Computed values

Q: What does HSE06 + spin-orbit coupling give for the InGaP (In content 31.25%)/Ge heterojunction, strained to GaAs (110)?
A: The valence band offset (In₀.₃₁₂₅Ga₀.₆₈₇₅P relative to Ge) is -0.965 eV, the computed bandgap of In₀.₃₁₂₅Ga₀.₆₈₇₅P is 1.924 eV and the computed bandgap of Ge is 0.711 eV.

Q: What does a dielectric-dependent hybrid + spin-orbit coupling give for β-Al0.5Ga1.5O3/β-Al0.75In0.25GaO3 on β-Al0.5Ga1.5O3(−201) (remark: this method failed a lab check: barrier for holes)?
A: The valence band offset (β-Al₀.₅Ga₁.₅O₃ relative to β-Al₀.₇₅In₀.₂₅GaO₃) is -0.108 eV.

Task: estimate the HSE06 + spin-orbit coupling result for the AlPSb (Sb content 50%)/ZnCdSe (Zn content 62.5%) heterojunction, strained to AlP₀.₅Sb₀.₅ (110).
Answer: valence band offset (AlP₀.₅Sb₀.₅ relative to Zn₀.₆₂₅Cd₀.₃₇₅Se) 0.901 eV, computed bandgap of AlP₀.₅Sb₀.₅ 1.484 eV and computed bandgap of Zn₀.₆₂₅Cd₀.₃₇₅Se 1.852 eV

Task: estimate the a dielectric-dependent hybrid + spin-orbit coupling result for the BaTiO₃/LaGaO₃ heterojunction, strained to LaGaO₃ (001).
Answer: valence band offset (BaTiO₃ relative to LaGaO₃) 0.365 eV, computed bandgap of BaTiO₃ 3.202 eV and computed bandgap of LaGaO₃ 5.822 eV

Task: estimate the HSE06 + spin-orbit coupling result for Al0.5625Ga0.4375N/Al0.6875Ga0.3125N on AlN(0001) (remark: this method failed a lab check: barrier for holes).
Answer: valence band offset (Al₀.₅₆₂₅Ga₀.₄₃₇₅N relative to Al₀.₆₈₇₅Ga₀.₃₁₂₅N) 0.076 eV

Task: estimate the HSE06 + spin-orbit coupling result for the InAlN (In content 12.5%)/AlGaN (Al content 6.25%) heterojunction, strained to ZnO (0001) (remark: this method failed a lab check: barrier for holes).
Answer: valence band offset (In₀.₁₂₅Al₀.₈₇₅N relative to Al₀.₀₆₂₅Ga₀.₉₃₇₅N) -0.393 eV

Q: What does a dielectric-dependent hybrid + spin-orbit coupling give for the SrZr₀.₅Ti₀.₅O₃/SrHfO₃ heterojunction, strained to SrZr₀.₅Ti₀.₅O₃ (001)?
A: The valence band offset (SrZr₀.₅Ti₀.₅O₃ relative to SrHfO₃) is 0.287 eV, the computed bandgap of SrZr₀.₅Ti₀.₅O₃ is 4.598 eV and the computed bandgap of SrHfO₃ is 6.327 eV.

Q: What does HSE06 + spin-orbit coupling give for Hg0.3125Zn0.5Cd0.1875S0.875Te0.125/AlAs0.6875P0.1875Sb0.125 on GaAs(110)?
A: The valence band offset (Hg₀.₃₁₂₅Zn₀.₅Cd₀.₁₈₇₅S₀.₈₇₅Te₀.₁₂₅ relative to AlAs₀.₆₈₇₅P₀.₁₈₇₅Sb₀.₁₂₅) is -0.586 eV, the computed bandgap of Hg₀.₃₁₂₅Zn₀.₅Cd₀.₁₈₇₅S₀.₈₇₅Te₀.₁₂₅ is 1.443 eV and the computed bandgap of AlAs₀.₆₈₇₅P₀.₁₈₇₅Sb₀.₁₂₅ is 1.666 eV.

Task: estimate the a dielectric-dependent hybrid + spin-orbit coupling result for β-Al0.75Ga1.25O3/β-Al0.25Ga1.75O3 on β-Al0.25Ga1.75O3(001) (remark: this method failed a lab check: barrier for holes).
Answer: valence band offset (β-Al₀.₇₅Ga₁.₂₅O₃ relative to β-Al₀.₂₅Ga₁.₇₅O₃) -0.061 eV

Task: estimate the a dielectric-dependent hybrid + spin-orbit coupling result for the LaAl₀.₂₅Sc₀.₇₅O₃/PbTiO₃ heterojunction, strained to SrTiO₃ (001).
Answer: valence band offset (LaAl₀.₂₅Sc₀.₇₅O₃ relative to PbTiO₃) -0.990 eV, computed bandgap of LaAl₀.₂₅Sc₀.₇₅O₃ 6.288 eV and computed bandgap of PbTiO₃ 2.410 eV

Task: estimate the HSE06 + spin-orbit coupling result for the GaSb/InPSb (Sb content 31.25%) heterojunction, strained to GaSb (001).
Answer: valence band offset (GaSb relative to InP₀.₆₈₇₅Sb₀.₃₁₂₅) 0.421 eV and computed bandgap of GaSb 0.589 eV